rev-vdW-DF2 gives an ordered monolayer of the thiol C6H6S (R-SH → RS* + H*, R = phenyl, H* on a surface anion) on clean rutile SnO2(110) (coverage 3.11 molecules nm⁻², 2 per surface cell) (remark: this kind of calculation missed its lab check; sensitive to the slab's thickness; such tilts were far too large) a mean chain tilt from the substrate normal of 46 deg.
rev-vdW-DF2 gives an ordered monolayer of the alkyne C10H18 (R-C≡CH → RCC* + ½ H2, R = octyl) on bare Ta(110) surface (coverage 5.21 molecules nm⁻², 2 per surface cell) (remark: this kind of calculation missed its lab check; such tilts were far too large) a mean chain tilt from the substrate normal of 10 deg.
rev-vdW-DF2 predicts that an ordered monolayer of the aminosilane C16H34F3NSi (O-H* + R-SiMe2(NMe2) → O-SiMe2R* + HNMe2, R = 12,12,12-trifluorododecyl) on hydroxylated α-Al2O3(0001), with 15.3 bridging OH per nm² (2.56 molecules per nm², 2 per cell) (remark: this kind of calculation missed its lab check; such tilts were far too large) has a mean chain tilt from the substrate normal of 59 deg.
rev-vdW-DF2 predicts that an ordered monolayer of the phosphonic acid C18H39O3P (R-PO(OH)2 → RPO3H* + H*, R = octadecyl, H* on a surface anion) on bare tetragonal SrTiO3(001), TiO2-ended (4.95 molecules per nm², 3 per cell) (remark: this kind of calculation missed its lab check; such tilts were far too large) has a mean chain tilt from the substrate normal of 30.3 deg.